Simulation summary

With PBEsol on HSE06 geometries, we obtain for a Cu dopant on a Zr site in monoclinic ZrO2 in P2_1/c, monoclinic (charge -2, spin 1/2, about C1 symmetry, nucleus: Zr with 7 O at 2.01 to 2.31 Å, 3.6 Å from the atom with the most spin) (remark: hardly checked against measurements for such a metal; the isotropic part lacks core polarization) a ⁹¹Zr anisotropic hyperfine coupling constant b (A∥ = a + 2b) of -1.07 MHz.